Computed values

formula, system, method, outward normal displacement Δz of TiCl at 224.99 fs [Å]
initially clean TiN(100) surface with Cl added to a coverage of 8.4 × 10¹⁴ cm⁻², "recoil ejection of TiCl from the surface, individual trajectory after a 10.87 eV surface-normal kick toward the vacuum on TiCl as a whole, linked to the slab by 5 Ti–N bonds, its Ti located 2.21 Å below the uppermost atom, 0.71 nm² cell at 0 K", r2SCAN molecular dynamics, 6.53